Computed values

AlW2Mo3 (space group Pm); SevenNet-0 (machine-learned potential); bulk modulus B 248 GPa
6H-cadmium diiodide (space group P-3m1), two-dimensional structure, 4-layer; revPBE+D3(BJ); ionization energy 6.24 eV
Al3InP2As2 (space group Fmm2); SevenNet-l3i5 (machine-learned potential); mean atomic volume 23.4 Å³/atom
Al4As3P (space group P-43m), neutral Al vacancy, 32-atom cell; TPSS (remark: doubtful: the moment doesn't fit the electron count, so bands are partly filled on this k-mesh); computed largest energy gap near the Fermi level 0.958 eV; computed HOMO-LUMO energy gap ΔE_HL 0.000 eV
monoclinic NaOH (space group P21/m), Ba substituting for Na, 25% Ba; PW91; computed largest energy gap near the Fermi level 2.048 eV; computed HOMO-LUMO energy gap ΔE_HL 0.000 eV
ordered WSe1.5S0.5 (space group Cm); PBE+D3(BJ); avg. interlayer spacing 6.337 Å
polar orthorhombic zirconium(IV) oxide; r²SCAN; computed largest energy gap near the Fermi level 4.446 eV; computed HOMO-LUMO energy gap ΔE_HL 4.446 eV [experimental value: ZrO2 (phase not stated): band gap = 5.8 eV (indirect)]
ordered Sn0.25Si0.25Ge0.5 (space group R3m), neutral antisite germanium on the tin sublattice (Ge_Sn) (site 2 of 2), calculated in a cell of 32 atoms; PBEsol; DOS within ~0.4 eV of E_F 0.087 states/eV per atom